{"formula": "Ti2MnSr3O9", "sg": "#164", "xc": "HSE06 hybrid DFT", "mean free path above which phonons carry half of the heat at 300 K (Boltzmann transport, HSE06) [nm]": 4.8, "four-phonon scattering rate normalized to the total rate for heat-carrying phonons at 300 K (BTE at the HSE06 level) [%]": 13.9}
{"formula": "La2SiN3", "sg": "#64", "xc": "HSE06 hybrid DFT", "mean free path above which phonons carry half of the heat at 300 K (Boltzmann transport, HSE06) [nm]": 2.2, "four-phonon scattering rate normalized to the total rate for heat-carrying phonons at 300 K (BTE at the HSE06 level) [%]": 18.9}
{"formula": "VOF", "sg": "#31", "xc": "HSE06 hybrid DFT", "mean free path above which phonons carry half of the heat at 300 K (Boltzmann transport, HSE06) [nm]": 26.6, "four-phonon scattering rate normalized to the total rate for heat-carrying phonons at 300 K (BTE at the HSE06 level) [%]": 4.2}
{"formula": "GdLaO2", "sg": "#166", "xc": "HSE06 hybrid DFT", "mean free path above which phonons carry half of the heat at 300 K (Boltzmann transport, HSE06) [nm]": 79.1, "four-phonon scattering rate normalized to the total rate for heat-carrying phonons at 300 K (BTE at the HSE06 level) [%]": 20.5}